We ran PBEsol+D3(BJ) on a (010)-oriented surface of Mg₂Cd₂S₃Se (Cm) (d_slab = 8.2 Å) (remark: doubtful: it includes the strain energy of another functional's geometry) and found that its surface energy is 0.65 J/m².

When the (100) surface of Pt5NiGeSi2 (I-4m2) (7.8 Å film) is calculated with PET-OMat-S (machine-learned potential), the surface energy is 1.24 J/m².

When a (001)-oriented surface of CrAu₈Ag₂ (P1̄) (d_slab = 22.7 Å) is calculated with DFT-r2SCAN (remark: not the ground state; doubtful: it includes the strain energy of another functional's geometry), the surface energy is 1.08 J/m².

When a (112̄0)-oriented surface of Rb₃OI (P6₃/mmc) (d_slab = 11.6 Å) is calculated with DFT (LDA) (remark: doubtful: it includes the strain energy of another functional's geometry), the surface energy is 0.16 J/m².